Computed values

Crystal & Symmetry & Method & V/N [Å3/atom] \\
\hline
ordered Cd$_{0.5}$Zn$_{0.5}$F$_2$ & Cmmm & PBEsol+D3 & 13 \\